compound & system & theory & remark & 0 K thermochemical limit for the reaction [eV] \\
\hline
gas-phase dissociative ionization e⁻ + Al(MeCp)Me → AlMe + MeCp⁺ + 2 e⁻ & - & ωB97M-V//ωB97X-D3(BJ) & not checked against measurements; a ground state's spin is unsure & 9.84 \\
gas-phase dissociative ionization e⁻ + Rh(EtCp)(cod) → Rh(EtCp) + cod⁺ + 2 e⁻ & cod: 1,5-cyclooctadiene & B2GP-PLYP-D3(BJ)//ωB97X-D3(BJ) & not checked against measurements & 12.81 \\